DFT results

Al3RuO6 in R3 | DFT-r2SCAN | shear modulus: 64 GPa | elastic modulus: 176 GPa
tantalum tin nitride Ta2SnN in P-3m1, #164 | DFT-r2SCAN | shear modulus: 41 GPa | elastic modulus: 104 GPa
intermetallic Nb2RuPt in P4/mmm, #123 | DFT-r2SCAN | shear modulus: 93 GPa | elastic modulus: 248 GPa
intermetallic VWNiPt3 in Pmm2, #25 | DFT-r2SCAN | shear modulus: 125 GPa | elastic modulus: 323 GPa